Simulation summary

rhombohedral Bi2Se3 (R-3m) by DFT-r2SCAN => theoretical density 7.18 g cm⁻³, energy relative to competing phases -74 meV/atom, E_coh per atom 2.86 eV per atom; vs lab value: density 7.51 g/cm³ (298 K), cohesive energy 2.62 eV per atom (heats of formation)
Al4Ni13O28Sb2Si2 (C2/m) by r2SCAN+U => theoretical density 5.21 g cm⁻³, energy relative to competing phases 40 meV/atom
GaRuU (P-62m) by DFT-r2SCAN => theoretical density 12.36 g cm⁻³, energy relative to competing phases -25 meV/atom, E_coh per atom 5.32 eV per atom, density of states at the Fermi level 0.94 per eV per atom
As24Ga31Sb8Tc (R3m) by r2SCAN+rVV10 => theoretical density 5.46 g cm⁻³, energy relative to competing phases 62 meV/atom, E_coh per atom 3.39 eV per atom
In2La6O (Fm-3m) by r2SCAN+rVV10 => theoretical density 6.77 g cm⁻³, energy relative to competing phases 98 meV/atom, E_coh per atom 4.71 eV per atom, density of states at the Fermi level 0.76 per eV per atom
high carnegieite (AlNaO4Si) by r2SCAN+rVV10 => theoretical density 2.41 g cm⁻³, energy relative to competing phases 23 meV/atom, E_coh per atom 5.99 eV per atom; vs lab value: AlNaO4Si (low nepheline, hexagonal, P63): density 2.62 g/cm³ (293 K)
La3Pt4Zn7 (C2/m) by DFT-r2SCAN => theoretical density 10.25 g cm⁻³, energy relative to competing phases 23 meV/atom, E_coh per atom 3.98 eV per atom, density of states at the Fermi level 0.51 per eV per atom
LiPd6Zr (P4/mmm) by DFT-r2SCAN => theoretical density 10.00 g cm⁻³, energy relative to competing phases 7 meV/atom, E_coh per atom 4.54 eV per atom, density of states at the Fermi level 0.75 per eV per atom
perovskite CaO3Rh by DFT-r2SCAN => theoretical density 5.63 g cm⁻³, energy relative to competing phases 25 meV/atom, E_coh per atom 5.10 eV per atom, density of states at the Fermi level 0.35 per eV per atom
Mo4Ta2W3 (P-3m1) by DFT-r2SCAN => theoretical density 14.82 g cm⁻³, energy relative to competing phases -5 meV/atom, E_coh per atom 7.06 eV per atom, density of states at the Fermi level 0.41 per eV per atom
Li4Mn2O10Si3 (C2/c) by r2SCAN+U => theoretical density 3.02 g cm⁻³, energy relative to competing phases 18 meV/atom
Mo16O64TiZr7 (C2/m) by rev-vdW-DF2 => theoretical density 3.77 g cm⁻³, energy relative to competing phases 16 meV/atom
O6RhSc3 (R-3) by r2SCAN+rVV10 => theoretical density 4.81 g cm⁻³, energy relative to competing phases 11 meV/atom, E_coh per atom 6.70 eV per atom
Cd2CuGaTe4 (I-42m) by r2SCAN+rVV10 => theoretical density 5.88 g cm⁻³, energy relative to competing phases 24 meV/atom, E_coh per atom 2.86 eV per atom
CsIO3 (R3m) by DFT-r2SCAN => theoretical density 4.96 g cm⁻³, energy relative to competing phases -84 meV/atom, E_coh per atom 3.11 eV per atom; vs lab value: CsIO3 (monoclinic): density 4.85 g/cm³
BDy2Rh6 (Fm-3m) by DFT-r2SCAN => theoretical density 11.71 g cm⁻³, energy relative to competing phases -44 meV/atom, density of states at the Fermi level 0.62 per eV per atom
O4Rh2Zn (Fd-3m) by DFT-r2SCAN => theoretical density 7.20 g cm⁻³, energy relative to competing phases -37 meV/atom, E_coh per atom 4.53 eV per atom
BaPd3Bi2 (C2/m) by DFT-r2SCAN => theoretical density 9.99 g cm⁻³, energy relative to competing phases 24 meV/atom, E_coh per atom 3.72 eV per atom, density of states at the Fermi level 0.49 per eV per atom
AgCa2Cu (Amm2) by r2SCAN+rVV10 => theoretical density 4.20 g cm⁻³, energy relative to competing phases 25 meV/atom, E_coh per atom 3.10 eV per atom, density of states at the Fermi level 0.56 per eV per atom
LiH (Fm-3m) by DFT-r2SCAN => theoretical density 0.82 g cm⁻³, E_coh per atom 2.42 eV per atom; vs lab value: density 0.77 g/cm³ (293 K, approximate), cohesive energy 2.431 eV per atom
Zn5SeS4 (I-4m2) by DFT-r2SCAN => theoretical density 4.39 g cm⁻³, energy relative to competing phases 6 meV/atom, E_coh per atom 3.11 eV per atom
AuPt (R-3m) by DFT-r2SCAN => theoretical density 19.96 g cm⁻³, E_coh per atom 4.53 eV per atom, density of states at the Fermi level 0.47 per eV per atom
Ag4LaZn2 (I4/mmm) by DFT-r2SCAN => theoretical density 8.73 g cm⁻³, energy relative to competing phases 27 meV/atom, E_coh per atom 2.82 eV per atom, density of states at the Fermi level 0.47 per eV per atom
Al3Ni4Si (R3) by DFT-r2SCAN => theoretical density 6.10 g cm⁻³, energy relative to competing phases 0 meV/atom, E_coh per atom 4.89 eV per atom, density of states at the Fermi level 0.24 per eV per atom